Simulation summary

PET-OMat-S (machine-learned potential) run on orthorhombic Hg3Ca5 (Fmmm), Ga_Hg (9-fold site), substitution level 1/12 finished: substitution energy = 0.2 eV
DFT (PBEsol) run on tetragonal tungsten digermanide (I4/mmm), Sn_W, substitution level 1/9 finished: density of states within about 0.4 eV of the Fermi level = 0.316 states/eV per atom
DFT (PBEsol) run on triclinic ZnCrSF5 (P1), neutral O_i, calculated in a cell of 32 atoms (remark: doubtful) finished: theoretical widest gap near the Fermi level = 0.788 eV
r2SCAN+SOC run on monoclinic AlGa3Pt2Sc2(010) slab (Cm), 8.4 Å thick film finished: density of states within about 0.2 eV of the Fermi level = 0.440 states/eV per atom